(118)-oriented tetragonal Ga$_{3}$Zr surface in I4/mmm, tetragonal by DFT-r2SCAN -> surface formation energy 1.03 J/m²
orthorhombic H$_{3}$O$_{5}$LiS in Pna2$_{1}$, orthorhombic, neutral missing oxygen atom (VO) by DFT-r2SCAN -> change in net spin moment caused by a single vacancy 0.00 μB